With PBEsol, we obtain for a CaCd$_3$(111) slab (space group No. 221) (7.9 Å slab) a mean distance to the closest neighbouring atom of 3.106 Å, a slab thickness d between the centres of the outermost atoms of 5.506 Å and a shortest interatomic distance d$_{min}$ of 3.066 Å.